OH-terminated amorphous SiO2 (4.1 OH nm⁻²), reaction O-H* + AlMe2(OiPr) → O-AlMe2* + iPrOH (AlMe2(OiPr) = isopropoxodimethylaluminium) at a full inhibitor layer of bis(dimethylamino)dimethylsilane (bound by SiMe2(NMe2)2 + H* → SiC4H12N* + C2H7N; 2.1 per nm²), less one molecule per cell,, 1.45 nm² cell; r²SCAN+rVV10 (remark: one patch of a glass that a learned potential made; the reference layer relaxed to a lower form; the slab has a lower form); shorter reacting H-O distance at the transition state: 1.09 Å; longer of the two reacting H-O distances at the TS: 1.42 Å; shorter reacting Al-O distance at the transition state: 1.81 Å; longer of the two reacting Al-O distances at the TS: 1.98 Å